DFT results

According to RS-DDH, tetragonal CaB2Te4 (I4/m) has a computed energy gap of 1.26 eV.
According to HSE06 hybrid DFT, monoclinic MgGeS3 (C2/c) has a computed energy gap of 2.51 eV.
According to DFT (PBEsol), rhombohedral Y2SeH4 (R-3m) has a computed energy gap of 0.87 eV.
According to r²SCAN-L, tetragonal In5PAs4 (I4/mmm) has a computed energy gap of 0.00 eV.